* MoF4 adsorbed on Mo(110) precovered with 23.2 B per nm², 1.12 nm² cell: rev-vdW-DF2 (remark: an adsorbed state may be short-lived; a ligand has nearly left the adsorbed molecule) shortest bond from adsorbate Mo to surface B 2.37 Å, shortest bond from adsorbate Mo to surface Mo 3.23 Å, shortest bond from adsorbate F to surface B 1.40 Å, longest Mo-F bond length within the adsorbate 2.52 Å